crystal	symmetry	system	functional	remark	result
hexagonal GaN	-	Fᵢ-Mn_Ga, lowest-energy configuration for each charge state	DD-r²SCAN	not checked against measurements	V_rel (q = -1, EF = VBM) 9.1 Å^3; relaxation volume (charge state -1, electron reservoir at the CBM) 3.0 Å^3; change in formation energy per unit tensile biaxial strain in the (001) plane for charge state -1 with the Fermi level at the valence band maximum -137 meV/%; dE_f/dε for uniaxial stress ∥ [100] (ε > 0 in tension, q = -1, EF = E_VBM, min. over orientations) -63 meV/%; upper limit over orientations of the formation energy vs. tensile strain slope, uniaxial stress along [100], charge -1, Fermi energy at the valence band edge -37 meV/%
initially bare NbN(100) after substitution of 2.6 N per nm², each by 3 Cl	-	reaction N(surface) + 3/2 Cl2(g) → 3 Cl(surface) + 1/2 N2(g), lateral cell area of 0.78 nm²	rev-vdW-DF2//r²SCAN+rVV10	not checked against measurements	mean energy change of the reaction on going from zero to this coverage -4.93 eV
amorphous Ga-Zn mixed oxide with a molar Ga-to-Zn ratio of 5:1	-	O atom (neighbours Ga at 1.82 Å (which has 4 O), Ga at 1.87 Å (4 O), Zn at 2.26 Å (5 O)), lower-energy rearrangement of defect-free quenched sample 4, with a broadening of 1 eV, photon energies calibrated to the peak measured for ZnO	r²SCAN with a full core hole	not checked against measurements; a learned potential made the glass	X-ray absorption cross-section σ at O K-edge peak 1 of 3 1.27 Mb; σ_abs at O K-edge peak 2 of 3 0.82 Mb; oxygen K-edge X-ray absorption cross section at peak 3 of 3 0.40 Mb
initially clean W(110) with 21.2 H atoms added per nm²	-	recoil ejection of H from the surface, primary knock-on atom H in the topmost position, 2 H–W bonds to the slab, directed along the normal toward vacuum, 0.85 nm² cell, 0 K	r²SCAN molecular dynamics	this method missed its lab check on differences between elements' cohesive energies	threshold energy for recoil ejection 2.91 eV; ratio of the recoil energy threshold to the removal energy with atoms held fixed 1.01
Al1 Os1	Pm3̄m, #221	Ir_Al, chemical potentials bounded by the elemental phases or spontaneous vacancy formation, competing compounds not considered	RPBE on r²SCAN geometries	not checked against measurements	solution energy of Ir under Os-rich conditions, relative to bulk Ir 1.24 eV; solution energy of Ir under Al-rich conditions, relative to bulk Ir 1.97 eV
single Ru adatom on the Cu(100) surface alloy with 25 at.% Sn in the outermost layer	-	-	RPBE	not checked against measurements; a lower site may have been missed; the adatom is metastable, as it's lower once it enters or rearranges the surface; it may sink or react before it hops; the adatom is partly embedded, or the surface buckles under it; the added element's arrangement is assumed	hopping barrier along the easiest diffusion direction 0.224 eV
amorphous Ga-Zn mixed oxide with a molar Ga-to-Zn ratio of 1:2	-	Zn atom (bonded to 4 O; 3.91 Å from the defect) at interstitial H (charge -1; as H on metal; nearest metals Ga at 1.6 Å, Ga at 2.4 Å, Zn at 3.0 Å, Zn at 3.2 Å and Zn at 3.3 Å)	r2SCAN meta-GGA	not checked against measurements; a learned potential made the glass; usually not the lowest form at this charge; includes a lasting rearrangement of the glass; without the cell's charged background, about 0.2 eV higher per unit of positive charge; with the core hole its sign may differ	initial-state contribution to the Zn 1s binding energy shift from the average over Zn atoms in the defect-free film 0.18 eV; Zn 1s BE shift (initial state only, same atom, defective minus pristine) 0.04 eV
gas-phase reaction V(N(CH₃)₂)4 + Si₂H₆ → VH(N(CH₃)₂)3 + CH₃N(CH₃)SiH₂SiH₃	-	-	r²SCAN-D4//ωB97X-D3(BJ)	not checked against measurements	heat of reaction ΔH at 298 K 66.7 kJ/mol
dication [Ce(O₂)(H₂O)₇]²⁺ in water	-	distorted tricapped trigonal prismatic, singlet, ligand bound by 2 O; ligand, in any protonation state: peroxide	B3LYP-D4/C-PCM with no outer waters	-	bond distance d(O–H) for the H with the most positive atomic charge 0.970 angstrom; zero-point vibrational energy 451.8 kJ/mol; coordination number of cerium 9
monoclinic HfO₂	-	Nb_Hf-Ca_Hf, charge 0, spin 1/2, about C1 symmetry, nucleus: Hf with 7 O at 2.04 to 2.22 Å, 2.21 Å from the atom with the most spin	DD-PBE0 on HSE06 geometries	this charge is never the stable one	N↑ − N↓ in the atom's Voronoi cell -0.011 electrons
Ca/Zr co-substituted wurtzite GaN with cation-site fractions of 16.7% Ca and 16.7% Zr	-	(0001)-oriented film at 0% biaxial strain, single Ga₃₂Ca₈Zr₈N₄₈ special quasirandom structure	HSE06 on r²SCAN+rVV10 geometries	this method missed its lab check	computed VBM–CBM gap (counting any defect levels) 2.49 eV
monoclinic ZrO₂	-	Sc_Zr-Ga_Zr, charge -1, spin 1/2, about C1 symmetry, nucleus: Ga with 6 O at 1.92 to 2.11 Å, part of the defect, 2.11 Å from the atom with the most spin	HSE06 hybrid DFT	this charge is never the stable one; the isotropic part lacks core polarization	smallest-magnitude principal value of the ⁶⁹Ga hyperfine tensor -52.0 MHz; gallium-69 hyperfine parameter along the principal axis of second-strongest coupling -52.5 MHz; gallium-69 hyperfine parameter along the principal axis of strongest coupling -55.0 MHz
one Zr atom on a free-standing 1H-WS₂ sheet missing one complete WS_6 trigonal prism	-	-	RPBE on r²SCAN+rVV10 geometries	not checked against measurements; the empty opening is metastable; leaving the opening costs more	penetration barrier through the sheet from the landing site 0.30 eV
Rh(111)/Pca2_1-Hf₀.₅Zr₀.₅O₂(111)/Rh(111) junction in short circuit	-	6 cation planes thick, ordered alloy, fcc Rh strained to fit the film, abrupt single-domain model, polarization counted from cubic fluorite, with 1/2 O added and 1/2 H added for each outermost cation at its top interface, polarized toward the top interface, planes counted from the interface that the polarization points away from	r²SCAN+rVV10	not checked against measurements	out-of-plane polar cation–anion displacement in cation layer 1 0.16 angstrom; out-of-plane polar cation–anion displacement in cation layer 2 0.20 angstrom; out-of-plane polar cation–anion displacement in cation layer 3 0.19 angstrom; out-of-plane polar cation–anion displacement in cation layer 4 0.19 angstrom; out-of-plane polar cation–anion displacement in cation layer 5 0.19 angstrom; out-of-plane polar cation–anion displacement in cation layer 6 0.24 angstrom
Al1 N1 Ti2	P6₃/mmc, #194	potassium diffusion by exchange with a vacancy, occupying the Al lattice site, associated with a missing Al atom	RPBE on r²SCAN geometries	not checked against measurements; activation energies built on it missed their lab check	barrier to migration parallel to the (001) plane 1.01 eV; maximum saddle-point energy of the dopant-moving jumps, with the lowest dopant–vacancy pair as zero 1.01 eV
antipolar orthorhombic (Pbca) ZrO2 with N on 3.12% of the anion sites and compensating vacancies on 1.56% of the O sites	-	clamped to the polar phase's (001) plane at +2% biaxial strain, in its own lowest orientation, Zr32O61N2 cell	r²SCAN+rVV10	not checked against measurements	relative energy (polar Pca2_1 film = 0) -21.4 meV per formula unit
amorphous phase of In-Ga-Zn-O with 4:1:1 cation stoichiometry	-	O atom (bonded to 3 In and 1 Zn; 2.95 Å from the defect) at interstitial H (charge +1; as a hydroxyl; nearest metals In at 2.5 Å, In at 2.6 Å, In at 2.6 Å, In at 2.7 Å and Ga at 2.8 Å)	HSE06 on r²SCAN geometries	such values missed their lab check; a learned potential made the glass	C_Q(¹⁷O) -0.52 MHz
splitting of surface-bound Si₂H₆ into adsorbed SiH₃SiH₂ and one hydrogen adatom on the silicon-terminated (101̄2) face of NbSi₂ precovered with 5.2 iodine atoms per square nanometer	-	simulation cell of 1.53 nm² in the surface plane	harmonic transition-state theory on optB88-vdW//rev-vdW-DF2	the same calculation in rev-vdW-DF2 missed its lab check on clean surfaces' barriers; the layer rearranges into a higher form than its reference, and a lower one may exist; any barrier to entering the layer is left out; no saddle, as the path falls straight to the products	common logarithm of the reaction probability per surface collision from the gas phase at 300 °C, layer blocking not included -0.6
thermal ALD of Ni on Ni(111) from Ni(CH2CHCH2)2, then O3	-	doses: 10 Pa for 2 s then 100 Pa for 10 s, with 5 s purges	a mean-field microkinetic model on r²SCAN+rVV10//rev-vdW-DF2 (worse than guessing on published processes)	this model missed its lab check; the growth of metal is probably false, as such processes give oxides; the model has no sink for the precursor's carbon, so any that stays limits growth; saturation is unsure, as dense layers rebuild the surface; no growth of Ni, with solid NiO favoured; that may be false, as this functional puts deposition too far uphill	net Ni GPC at 100 °C 0.00 atoms/nm²
amorphous In-Ga-Zn oxide (In:Ga:Zn = 1:3:6)	-	Ga atom (bonded to 4 O; 3.36 Å from the defect) at an O vacancy holding two H (charge +2; as one H on metal and a hydroxyl; the missing O was bonded to 2 Ga and 1 Zn; nearest metals Ga at 1.8 Å, Ga at 1.9 Å, Zn at 2.6 Å, Zn at 3.2 Å and Ga at 3.4 Å)	HSE06 on r²SCAN geometries	such values missed their lab check; a learned potential made the glass	⁷¹Ga quadrupole coupling C_Q (eQV_zz/h) 11.4 MHz
InAl3P4	P-43m	interstitial Pt, an ordered alloy	HSE06 hybrid DFT	a lower state may be missing; a charge may not be stable; this method missed its lab check	upper limit of the stable charge-state range 2 e
Ni2 Si1	Pnma, #62	unsupported (001) film with a thickness of 1.05 nm, made, 18 atomic layers thick, Ni surface and Si subsurface layers 0.64 Å apart on each side before relaxation, [010] transport at 300 K, resolved by projection onto atom-centered spheres	r2SCAN meta-GGA	-	ballistic conductance projected onto layer 1 from the top (Ni), normalised to the total 8.2 %; ballistic conductance projected onto layer 2 from the top (Si), normalised to the total 1.3 %; ballistic conductance projected onto layer 3 from the top (Ni), normalised to the total 7.7 %; ballistic conductance projected onto layer 4 from the top (Ni), normalised to the total 7.2 %; ballistic conductance projected onto layer 5 from the top (Si), normalised to the total 1.1 %; ballistic conductance projected onto layer 6 from the top (Ni), normalised to the total 6.2 %
zinc-blende GaP	F4̄3m, #216	Ti_Ga, total spin moment of 1 μB in the 0 charge state and 2 μB in the -1 charge state	r2SCAN meta-GGA	such barriers missed their lab check, and real ones can be far lower	classical barrier to electron trapping by the defect in charge state 0, from configuration-coordinate curves 0.78 eV; electron capture barrier from Marcus theory (initial charge state 0) 0.75 eV
free-standing rutile (P42/mnm) TiO₂(110) slab with 6 cation layers	-	2×1 cell, bare, 2 N on O sites and 1 O vacancy per 38 Å² cell, dopants in the second cation layer	PBEsol on r²SCAN+rVV10 geometries	the same calculation in r2SCAN+rVV10 missed its lab check	segregation energy relative to the middle of the film (negative if favorable) 0.001 eV per N